{"compound": "substitutional W on an Hf site near the amorphous HfO2/amorphous InGa3Zn2O8 interface", "system": "0.6 Å deep in the a-HfO2 layer measured from interface 2, bonded to 6 O", "method": "HSE06", "remark": "one site in one model; this method missed its lab check", "vertical CTL (+1 → +2) referenced to the VBM of a-InGa3Zn2O8 [eV]": 1.69, "energy gained by relaxing the defect in charge state +2 from the geometry of charge state +1 [eV]": 1.07, "configuration coordinate displacement ΔQ for the +2/+1 transition [amu^½ Å]": 2.9}
{"compound": "oxygen vacancy (V_O) close to the interface between amorphous Al2O3 and amorphous InGa3Zn2O8", "system": "site in the amorphous InGa3Zn2O8 film, 3.9 Å off interface 2, bonds to 2 gallium and 1 zinc", "method": "HSE06", "remark": "one site in one model; a metastable level; the glass itself may hold the carrier; this method missed its lab check; includes rebonding", "vertical CTL (+1 → 0) referenced to the VBM of a-InGa3Zn2O8 [eV]": 3.25, "energy gained by relaxing the defect in charge state 0 from the geometry of charge state +1 [eV]": 1.29, "vertical CTL (0 → +1) referenced to the VBM of a-InGa3Zn2O8 [eV]": 0.66, "energy gained by relaxing the defect in charge state +1 from the geometry of charge state 0 [eV]": 1.30, "configuration coordinate displacement ΔQ for the +1/0 transition [amu^½ Å]": 5.6}